Y3NiGa3Si2 in P-62m, (10-10)-oriented surface, 17.6 Å slab by LDA (remark: doubtful: it includes the strain energy of another functional's geometry) -> surface energy γ 1.3 J/m2
YRu2GeSi in I4mm, (100)-oriented surface, 8.3 Å slab by LDA (remark: doubtful: it includes the strain energy of another functional's geometry) -> surface energy γ 2.4 J/m2
ordered RuGe0.5Si0.5 in Fm-3m, (110)-oriented surface, 6.3 Å slab by PET-OMat-S (machine-learned potential) -> surface energy γ 1.3 J/m2
YScIn2N4 in P4mm, (110) surface, 7.0 Å film by HSE06 -> surface energy γ 0.9 J/m2
D019 TiCo3, (10-10)-oriented surface, 8.7 Å slab by r²SCAN (remark: doubtful) -> surface energy γ 2.3 J/m2
V5Co in Cmmm, (010)-oriented surface, 18.3 Å slab by vdW-DF3-opt2 (remark: doubtful: it includes the strain energy of another functional's geometry) -> surface energy γ 3.2 J/m2
SnSi6C in Cm, (010)-oriented surface, 3.6 Å slab by HSE06 (remark: doubtful: it includes the strain energy of another functional's geometry) -> surface energy γ 0.9 J/m2
LaN2 in Fm-3m, (110)-oriented surface, 4.1 Å slab by HSE06 (remark: doubtful: it includes the strain energy of another functional's geometry) -> surface energy γ -2.6 J/m2
NaPbIrH6 in F-43m, (110)-oriented surface, 5.2 Å slab by MACE-MPA-0 (machine-learned potential) -> surface energy γ 0.2 J/m2
Nb2CoAl3 in P6_3/mmc, (10-10)-oriented surface, 4.4 Å slab by HSE06 (remark: doubtful: it includes the strain energy of another functional's geometry) -> surface energy γ 2.0 J/m2
LiBa2RuO6 in Fm-3m, (110) surface, 11.3 Å film by PBEsol (remark: doubtful) -> surface energy γ 0.7 J/m2
Cd2ZnS2Te in Imm2, (010) surface, 4.2 Å film by HSE06 -> surface energy γ 0.3 J/m2
Zr3Au3Cu2 in P-62m, (10-10) surface, 5.9 Å film by r²SCAN -> surface energy γ 2.0 J/m2
PtAg3 in Pm-3m, (311)-oriented surface, 4.8 Å slab by EAM (force field) -> surface energy γ 1.3 J/m2
Pt2AuGa2 in P4/mbm, (100) surface, 7.4 Å film by LDA (remark: doubtful: it includes the strain energy of another functional's geometry) -> surface energy γ 1.8 J/m2
CdSnO2 in P2_1/m, (001)-oriented surface, 15.3 Å slab by PET-OMAD-S (machine-learned potential) -> surface energy γ 0.6 J/m2
Zr4AlAs in P4/mcc, (101)-oriented surface, 8.4 Å slab by HISS (remark: doubtful: it includes the strain energy of another functional's geometry) -> surface energy γ 2.0 J/m2
ZrTiTe3 in P2_1/m, (010)-oriented surface, 7.6 Å slab by r2SCAN+D3(BJ)-ATM -> surface energy γ 0.8 J/m2
CuGeAsSe in R3m, (11-20)-oriented surface, 7.9 Å slab by vdW-DF2 (remark: doubtful: it includes the strain energy of another functional's geometry) -> surface energy γ 0.4 J/m2
Mg5Rh6Cu in Immm, (001)-oriented surface, 13.0 Å slab by HSE06 (remark: doubtful: it includes the strain energy of another functional's geometry) -> surface energy γ 1.8 J/m2
Pt5Cu in P4/mmm, (110)-oriented surface, 7.8 Å slab by PBEsol -> surface energy γ 2.2 J/m2
ZnSiO3 in Pnc2, (010)-oriented surface, 14.4 Å slab by SevenNet-l3i5+D3(BJ) (machine-learned potential) -> surface energy γ 1.1 J/m2
BaMgAuZn in R3m, (11-20)-oriented surface, 9.4 Å slab by rev-vdW-DF2 (remark: doubtful: it includes the strain energy of another functional's geometry) -> surface energy γ 0.7 J/m2
rock-salt ZnO in Fm-3m, (110)-oriented surface, 6.0 Å slab by MACE-MPA-0 (machine-learned potential) -> surface energy γ 1.3 J/m2
GaAlNAs in Pmn2_1, (100)-oriented surface, 13.9 Å slab by PBEsol -> surface energy γ 0.6 J/m2
MnIr5 in Cmmm, (010)-oriented surface, 17.0 Å slab by HSE06 (remark: doubtful: it includes the strain energy of another functional's geometry) -> surface energy γ 3.2 J/m2
Pd3Zn2O8 in C2/m, (110) surface, 10.0 Å film by MACE-MPA-0 (machine-learned potential) -> surface energy γ 1.0 J/m2
Zr2PtSi2 in Immm, (100)-oriented surface, 7.6 Å slab by PBEsol -> surface energy γ 2.4 J/m2
TlCl in Fm-3m, (110)-oriented surface, 11.2 Å slab by PET-MAD-S 1.6 (machine-learned potential) -> surface energy γ 0.2 J/m2
KLiZnTe2 in I-4m2, (100)-oriented surface, 13.0 Å slab by r2SCAN+D3(BJ)-ATM -> surface energy γ 0.5 J/m2
Pd2AuBi4 in R-3m, (10-11)-oriented surface, 7.8 Å slab by MACE-MPA-0 (machine-learned potential) -> surface energy γ 0.4 J/m2
ordered Mg0.5Cd0.5S in Pmmn, (010)-oriented surface, 13.2 Å slab by r²SCAN -> surface energy γ 0.4 J/m2